Calculated properties

Calculations on Fd-3m YIr2(110) on Fm-3m Cu(100), fit 4 with r2SCAN+rVV10 yield a work of separation of 3.70 J/m², a shortest distance across of 2.42 Å and a contact potential of 0.0842 eV.
With r2SCAN+rVV10, we obtain for Pm-3m BaSnO3(100) on Immm CsO(011) a work of separation of 0.574 J/m², a shortest distance across of 3.03 Å and an interface dipole of 2.44 eV.
With r2SCAN+rVV10, we obtain for Pt (111) [Fm-3m]/GaAsO4 (0001) [P3121], lattice match 2 (remark: this method failed a lab check: work of separation) a work of separation of 1.28 J/m².
With r2SCAN+rVV10, we obtain for AgCuS (110) [Cmcm]/Si (110) [Fd-3m], lattice match 2 a work of separation of 1.67 J/m², a shortest distance across of 2.25 Å and an interface dipole of -0.461 eV.
With r2SCAN+rVV10, we obtain for MoS2 (0001) [P63/mmc]/NaRhO2 (0001) [R-3m] a work of separation of 0.728 J/m², a shortest distance across of 2.94 Å and an interface dipole of 2.77 eV.
Calculations on NiAl (110) [Pm-3m]/SrSn2As2 (0001) [R-3m] with r2SCAN+rVV10 yield a work of separation of 1.14 J/m², a shortest distance across of 2.54 Å and a contact potential of 1.14 eV.
With r2SCAN+rVV10, we obtain for LiZn (100) [Fd-3m]/Cu (111) [Fm-3m], lattice match 3 a work of separation of 2.26 J/m², a shortest distance across of 2.39 Å and a contact potential of -1.61 eV.
Calculations on TaC (100) [Fm-3m]/PtSi (100) [Pnma] with r2SCAN+rVV10 yield a work of separation of 2.32 J/m², a shortest distance across of 1.85 Å and a contact potential of -1.54 eV.
Calculations on SrSnO3 (001) [Pnma]/SrTiO3 (110) [Pm-3m], lattice match 2 with r2SCAN+rVV10 yield a work of separation of 3.14 J/m², a shortest distance across of 1.95 Å and an interface dipole of 0.142 eV.
Calculations on Ba3V2O8 (0001) [R-3m]/SrBiO3 (011) [P21/c] with r2SCAN+rVV10 yield a work of separation of 1.10 J/m², a shortest distance across of 2.50 Å and an interface dipole of -0.982 eV.
Calculations on CdS (0001)A [P63mc]/BaMg2Bi2 (0001) [P-3m1] with r2SCAN+rVV10 yield a work of separation of 0.937 J/m², a shortest distance across of 2.59 Å and an interface dipole of 0.703 eV.
With r2SCAN+rVV10, we obtain for LiBr (100) [Fm-3m]/Si3N4 (10-10) [P31c] a work of separation of 1.11 J/m², a shortest distance across of 1.90 Å and an interface dipole of -0.219 eV.
With r2SCAN+rVV10, we obtain for Mg (0001) [P63/mmc]/ScPt3 (111) [Pm-3m] a work of separation of 3.05 J/m², a shortest distance across of 2.52 Å and a contact potential of -1.08 eV.
Calculations on TaAs2 (100) [C2/m]/NiSb (10-10) [P63/mmc] with r2SCAN+rVV10 yield a work of separation of 1.30 J/m², a shortest distance across of 2.57 Å and a contact potential of 0.200 eV.
Calculations on AlSb (111)B [F-43m]/InP (111)A [F-43m], lattice match 3 with r2SCAN+rVV10 yield a work of separation of 2.34 J/m², a shortest distance across of 2.39 Å and an interface dipole of 0.498 eV.
Calculations on MgB7 (011) [Imma]/TaON (100) [P21/c] with r2SCAN+rVV10 yield a work of separation of 1.87 J/m², a shortest distance across of 1.45 Å and an interface dipole of -0.201 eV.
With r2SCAN+rVV10, we obtain for Nb (110) on top of S-terminated Ti2SC (0001) a work of separation of 3.40 J/m², a work of adhesion (at most twice the metal's surface energy) of 3.40 J/m², a contact angle of 68.2 degrees and a spacing of 1.99 Å.
Calculations on TaSe3 (001) [P21/m]/CdSe (110) [F-43m] with r2SCAN+rVV10 (remark: this method failed a lab check: work of separation) yield a work of separation of 0.254 J/m².
Calculations on Au (111) [Fm-3m]/Ba3SiO5 (110) [I4/mcm], lattice match 2 with r2SCAN+rVV10 (remark: this method failed a lab check: work of separation) yield a work of separation of 0.972 J/m².
With r2SCAN+rVV10, we obtain for BaF2 (110) [Fm-3m]/GeTe (11-20) [R3m] a work of separation of 0.275 J/m², a shortest distance across of 2.89 Å and an interface dipole of -0.874 eV.
Calculations on Cmcm ScGe(001) on I41/amd Mo2N(100) with r2SCAN+rVV10 yield a work of separation of 2.60 J/m², a shortest distance across of 2.21 Å and a contact potential of -0.282 eV.
Calculations on In (101) [I4/mmm]/VH2 (110) [Fm-3m], lattice match 3 with r2SCAN+rVV10 yield a work of separation of 1.55 J/m², a shortest distance across of 2.25 Å and a contact potential of 0.0765 eV.
Calculations on Li (110) [Im-3m]/Fe3Si (111) [Fm-3m], lattice match 2 with r2SCAN+rVV10 yield a work of separation of 2.34 J/m², a shortest distance across of 2.47 Å and a contact potential of -1.60 eV.
Calculations on SrO2 (001) [I4/mmm]/AlF3 (01-12) [R-3c] with r2SCAN+rVV10 yield a work of separation of 0.374 J/m², a shortest distance across of 2.53 Å and an interface dipole of 0.0172 eV.
With r2SCAN+rVV10, we obtain for Ta3B2 (110) [P4/mbm]/TiC (100) [Fm-3m] a work of separation of 3.98 J/m², a shortest distance across of 2.15 Å and a contact potential of 0.336 eV.
Calculations on Ag (001) on top of C-terminated Ti3AlC (001) with r2SCAN+rVV10 yield a work of separation of 1.99 J/m², a work of adhesion (at most twice the metal's surface energy) of 1.99 J/m², a contact angle of 57.8 degrees and a spacing of 2.11 Å.
With r2SCAN+rVV10, we obtain for Cu2CdSnTe4 (101) [I-42m]/Sn2S3 (101) [Pnma] a work of separation of 0.268 J/m², a shortest distance across of 2.68 Å and an interface dipole of 0.440 eV.
Calculations on HfMo2 (110) [Fd-3m]/CdS (110) [F-43m] with r2SCAN+rVV10 (remark: this method failed a lab check: work of separation) yield a work of separation of 2.59 J/m².
Calculations on C (100) [Fd-3m]/BaCu2O2 (001) [I41/amd] with r2SCAN+rVV10 yield a work of separation of 1.72 J/m² and a shortest distance across of 1.87 Å.
With r2SCAN+rVV10, we obtain for Fm-3m RbH(100) on P21/m ZrSe3(001) a work of separation of 0.282 J/m², a shortest distance across of 3.47 Å and an interface dipole of -1.70 eV.
With r2SCAN+rVV10, we obtain for LaAlO3 (10-14) [R-3c]/LaFeO3 (100) [Pnma] a work of separation of 3.35 J/m², a shortest distance across of 1.89 Å and an interface dipole of -0.165 eV.
Calculations on SrAl4O7 (110) [C2/c]/MoSe2 (0001) [P63/mmc] with r2SCAN+rVV10 yield a work of separation of 0.389 J/m², a shortest distance across of 2.73 Å and an interface dipole of 0.157 eV.